When a free-standing (112) film of 8 cation layers cut from tetragonal (P42/nmc) Hf0.5Zr0.5O2 (indexed on a 3.6 × 3.6 × 5.2 Å cell, Hf and Zr in alternate planes, at -1.5% biaxial strain, bare) is calculated with r2SCAN+rVV10 (remark: not checked against measurements), the mean bond length in cation plane 1 from each surface, averaged over both sides is 2.087 angstrom, the mean bond length in cation plane 2 from each surface, averaged over both sides is 2.103 angstrom, the mean bond length in cation plane 3 from each surface, averaged over both sides is 2.154 angstrom and the mean bond length in cation plane 4 from each surface, averaged over both sides is 2.118 angstrom.